According to hybrid DFT (HSE06), a (100)-oriented film of strontium indium phosphide SrInP (ca. 7 Å thick, in the ordered crystal's own setting, outermost Sr sites occupied by Ca) has a theoretical E_gap of 0.00 eV.